Simulation summary

Ba1 C2 Ni1 [#38] | r2SCAN+rVV10 | shear modulus of elasticity: 60 GPa | elastic modulus (E): 150 GPa